Computed values

r2SCAN+rVV10 with HSE06 band edges gives a film of HoHg(110) on LaNbO₄(010) (remark: this method failed a lab check: a barrier's change between two metals on one substrate; 4f levels left out) an electron barrier of 0.62 eV and a hole barrier of 4.64 eV. r2SCAN+rVV10 with HSE06 band edges predicts that Al(111)/BeO(11−20) (wurtzite structure) has an electron barrier of 4.38 eV. r2SCAN+rVV10 predicts that WSSe monolayer (S side down) supported on TiC(100) has a unrelaxed work of separation of 0.440 J/m², a spacing of 3.113 Å, a work function of the contact of 4.674 eV and a change of vacuum level on adding the sheet of -0.742 eV. r2SCAN with HSE06 band edges predicts that the AlN(0001)/RhTe interface (remark: this method failed its lab check) has an electron barrier of 1.95 eV and a hole barrier of 3.66 eV.